When zinc blende CdTe ([110] axis strained by +2.4%, remaining dimensions unchanged) is calculated with bond-order (force field), the total energy per atom referenced to zero strain is 3.606 meV atom⁻¹ and the uniaxial stress σ (positive in tension) is 1.397 GPa.
We ran SevenNet-0 (machine-learned potential) on CoPd (P3m1) (+2% biaxial strain in the (11-20) plane, other dimensions held) and found that its total energy per atom referenced to zero strain is 11.45 meV atom⁻¹ and its direction-averaged in-plane stress σ_ip (positive for tension) is 6.416 GPa.
We ran rigid-ion Morse (force field) on rutile SnO2 (P42/mnm, #136) (+1% isotropic strain within the (001) plane) and found that its total energy per atom referenced to zero strain is 3.011 meV atom⁻¹ and its direction-averaged in-plane stress σ_ip (positive for tension) is 3.957 GPa.
We ran DFT (PBEsol) on PtNi5Ge2Si4 (Pm) (-1.5% biaxial strain in the (010) plane) (remark: doubtful) and found that its total energy per atom referenced to zero strain is 3.888 meV atom⁻¹.
When SnSi5 (P21/m, #11) (+2% isotropic strain within the (001) plane) is calculated with GFN1-xTB (tight binding), the total energy per atom referenced to zero strain is 8.520 meV atom⁻¹ and the direction-averaged in-plane stress σ_ip (positive for tension) is 2.866 GPa.
When HfZrO4 (I41/a, #88) (-1.2% strain applied along the [001] axis) is calculated with DFT (PBEsol), the total energy per atom referenced to zero strain is 1.767 meV atom⁻¹ and the uniaxial stress σ (positive in tension) is -3.942 GPa.
When Al4TeSeS2 (P3m1, #156) (+1.5% biaxial strain parallel to (0001), zero out-of-plane strain) is calculated with DFT (PBE) (remark: doubtful: it includes the strain energy of another functional's geometry), the total energy per atom referenced to zero strain is -5.274 meV atom⁻¹.
When wurtzite AlN (P63mc) (+2% uniaxial strain along [11-20]) is calculated with MEAM (force field), the total energy per atom referenced to zero strain is 1.690 meV atom⁻¹ and the uniaxial stress σ (positive in tension) is 2.070 GPa.
When liberite (Li2BeSiO4) (+2.25% strain applied along the [010] axis) is calculated with DFT (PBEsol), the total energy per atom referenced to zero strain is 2.223 meV atom⁻¹ and the uniaxial stress σ (positive in tension) is 3.876 GPa.
We ran DFT (PBEsol) on SiGe (P3m1, #156) (+2% biaxial strain parallel to (10-10), zero out-of-plane strain) and found that its total energy per atom referenced to zero strain is 10.35 meV atom⁻¹ and its direction-averaged in-plane stress σ_ip (positive for tension) is 3.712 GPa.
When K4ZnP2 (C2221, #20) (+1.5% isotropic strain within the (001) plane) is calculated with DFT (r2SCAN), the total energy per atom referenced to zero strain is 1.578 meV atom⁻¹ and the direction-averaged in-plane stress σ_ip (positive for tension) is 0.607 GPa.
We ran DFT (PBEsol) on Ga3NO3 (P63/m, #176) (+0.5% isotropic strain within the (0001) plane) and found that its total energy per atom referenced to zero strain is 0.479 meV atom⁻¹ and its direction-averaged in-plane stress σ_ip (positive for tension) is 1.361 GPa.
We ran SevenNet-0 (machine-learned potential) on a 2D sheet of WTe2 (biaxial in-plane strain ε = -0.75%) and found that its total energy per atom referenced to zero strain is 0.888 meV atom⁻¹ and its avg. in-plane σ_2D (tension > 0) is -0.532 N/m.
We ran MACE-MPA-0 (machine-learned potential) on Zr2NiP (P21/m) (+1.6% biaxial strain in the (001) plane) and found that its total energy per atom referenced to zero strain is 6.497 meV atom⁻¹ and its direction-averaged in-plane stress σ_ip (positive for tension) is 3.864 GPa.
When InGaNAs (Pmm2, #25) (-1% isotropic strain within the (100) plane) is calculated with DFT (PBEsol) (remark: doubtful), the total energy per atom referenced to zero strain is 1.343 meV atom⁻¹.
When FePd3Cu3Al (P-4m2, #115) (+2.4% biaxial strain parallel to (001), zero out-of-plane strain) is calculated with PET-OMat-S (machine-learned potential), the total energy per atom referenced to zero strain is 14.82 meV atom⁻¹ and the direction-averaged in-plane stress σ_ip (positive for tension) is 6.900 GPa.
We ran r2SCAN+rVV10 on ScZnInO4 (R3m, #160) (-1.6% strain applied along the [11-20] axis) and found that its total energy per atom referenced to zero strain is 1.521 meV atom⁻¹ and its uniaxial stress σ (positive in tension) is -2.448 GPa.
We ran DFT (PBEsol) on a 2D sheet of Sn2SeTe (biaxial in-plane strain ε = +1%) and found that its total energy per atom referenced to zero strain is 2.211 meV atom⁻¹ and its avg. in-plane σ_2D (tension > 0) is 0.746 N/m.
We ran MACE-MPA-0 (machine-learned potential) on Mn2Fe3Ni5 (P2/m, #10) (+3% isotropic strain within the (001) plane) and found that its total energy per atom referenced to zero strain is 14.41 meV atom⁻¹ and its direction-averaged in-plane stress σ_ip (positive for tension) is 5.916 GPa.
When ScGaB2N4 (Amm2, #38) ([010] axis strained by +1%, remaining dimensions unchanged) is calculated with DFT (PBEsol), the total energy per atom referenced to zero strain is 0.985 meV atom⁻¹ and the uniaxial stress σ (positive in tension) is 3.913 GPa.
We ran DFT (PBE) on InGaZnO4 (R3m) (-1.5% biaxial strain in the (0001) plane) and found that its total energy per atom referenced to zero strain is 4.516 meV atom⁻¹ and its direction-averaged in-plane stress σ_ip (positive for tension) is -4.102 GPa.
We ran DFT (PBE) on tetragonal LaNbO4 (+1.5% isotropic strain within the (001) plane) and found that its total energy per atom referenced to zero strain is 4.302 meV atom⁻¹ and its direction-averaged in-plane stress σ_ip (positive for tension) is 3.111 GPa.
We ran DFT (PBE) on rock-salt SnSe (Fm-3m) (+2% biaxial strain in the (001) plane) and found that its total energy per atom referenced to zero strain is 8.481 meV atom⁻¹ and its direction-averaged in-plane stress σ_ip (positive for tension) is 2.326 GPa.
When hexagonal La2O3 (+1% isotropic strain within the (0001) plane) is calculated with SevenNet-0 (machine-learned potential), the total energy per atom referenced to zero strain is 2.007 meV atom⁻¹ and the direction-averaged in-plane stress σ_ip (positive for tension) is 1.914 GPa.